CNTaW (R3m) by PBEsol -> lattice constant a 3.118 Å, lattice constant c 15.21 Å, density 15.20 g/cm³, mean distance to the nearest neighbour 2.136 Å, shortest distance from C to its first shell of neighbours 2.079 Å, longest distance from C to its first shell of neighbours 2.169 Å
zinc-blende GeSi, -0.5% (001) biaxial strain by r²SCAN -> energy relative to the unstrained cell 0.553 meV/atom, mean in-plane stress, positive in tension -0.840 GPa
Br2Cl4Cs2PbSn (I4/mmm) by PET-MAD-S 1.6 (machine-learned potential) -> volume 37.2 Å³/atom
S2Se2SnTa (P3m1) by rev-vdW-DF2 -> density of states within about 0.2 eV of the Fermi level 0.359 states/eV per atom
WGe2 (tungsten digermanide) (P6222) by revTPSS -> formation energy -0.03 eV/atom
CdMgO4Zn2 (P1) by MACE-MPA-0 (machine-learned potential) -> shear modulus (Hill average) 26.66 GPa, Young's modulus (Hill average) 73.22 GPa, highest zone-centre vibration of the computed cell 558.1 cm⁻¹, energy relative to the Amm2 order -4.324 meV/atom, Poisson's ratio (Hill average) 0.373, longitudinal speed of sound in a polycrystal 5.183 km/s
Co3Fe4Mn (P4/mmm) by PBEsol -> density 8.572 g/cm³, mean distance to the nearest neighbour 2.424 Å, lattice constant a 2.798 Å, lattice constant c 11.26 Å, mean distance from the Mn site to its 8 nearest neighbours 2.420 Å
Al2CMgSi (P3m1), at 3 GPa by PW91 -> computed band gap 0.00 eV
TeMoO6 (I4/m) by PW91 (remark: doubtful: it includes the strain energy of another functional's geometry) -> formation energy -1.35 eV/atom
Bi4SeS5, sheet by PBEsol0 -> computed smallest direct gap 2.517 eV
C3Mo2Nb3Zr (P3m1) by PET-OMat-S (machine-learned potential) -> formation energy -0.40 eV/atom
α-quartz germanium dioxide, uniaxially strained by +1.5% along [1-100], zero transverse strain by WC -> electron effective mass 0.41 m_e